Computed values

With r2SCAN+rVV10, we obtain for Sn3Ba2Sb6 (Pnma) a net spin moment of 0.00 μB/atom.